{"formula": "baddeleyite-type HfO2", "case": "nearest-neighbor Si_Hf–Cu_i pair, charge +2, spin 1/2, about C1 symmetry, nucleus: Hf with 7 O at 2.04 to 2.26 Å, 3.97 Å from the atom with the most spin", "xc": "PBEsol on HSE06 geometries", "remark": "hardly checked against measurements for such a metal; the isotropic part lacks core polarization", "¹⁷⁷Hf isotropic hyperfine parameter a_iso [MHz]": 2.30, "dipolar ¹⁷⁷Hf hyperfine coupling constant T (A∥ = a_iso + 2T) [MHz]": 0.98}